Mo1 N1 Ti1 (space group I4₁md)
functional: MACE-MPA-0 (machine-learned potential)
shear modulus (Hill average): 92.94 GPa
Young's modulus (Hill average): 246.3 GPa
elastic constant C11: 483.5 GPa
elastic constant C12: 164.0 GPa
elastic constant C13: 189.4 GPa
elastic constant C33: 223.6 GPa

AlB2-type zirconium diboride(11-20) surface (space group P6/mmm), film 6.3 angstroms in thickness
functional: DFT (PBEsol)
theoretical band gap: 0.00 eV

PbS (lead sulphide), film, in (001) orientation,, about 12 Å thick, with cadmium in place of the outermost lead
functional: optB86b-vdW
electron affinity: 4.88 eV

C5 Hf2 Si3 (space group Cm), vanadium-for-Hf substitution (site 1 of 2), 1 of 6 replaced
functional: MACE-MPA-0 (machine-learned potential)
substitution energy: -1.31 eV

ordered In₀.₅Ga₀.₅Se (space group P6₃mc), two-dimensional (2D) nanosheet, 1-layer slab
functional: PBE+D3(BJ)
mean distance to the nearest neighbour: 2.574 Å
height between the outermost atoms: 5.132 Å
lattice constant a: 3.892 Å

Al3 Ga2 In1 N5 P1 (space group Cm)
functional: PET-MAD-S 1.6 (machine-learned potential)
longitudinal speed of sound in a polycrystal: 7.627 km/s
transverse speed of sound in a polycrystal: 4.298 km/s
elastic Debye temperature: 606.5 K

YTaO₄ (yttrium tantalate) (space group I-4m2)
functional: DFT (PBE)
hole mass (harmonic mean over directions): 2.919 m_e

Ni2NH (space group P-4m2), neutral O interstitial, 32-atom cell, from the pure elements
functional: DFT (PBEsol)
defect formation energy: 3.10 eV

Nb2 O8 Sn1 V1 (space group Imm2)
functional: DFT (PBEsol)
net moment: 0.20 μB per atom

In2 N1 P1 (space group P3m1)
functional: DFT (PBE)
density of states within about 0.2 eV of the Fermi level: 0.123 states/eV per atom

Mg2 O4 Pt1 (space group Imma)
functional: DFT (LDA)
lattice constant a: 5.868 Å
lattice constant b: 6.101 Å
lattice constant c: 8.418 Å

Ni1 Pt1 Si2(110) surface (space group P4mm), film 4.6 angstroms in thickness
functional: DFT (LDA)
work function: 5.19 eV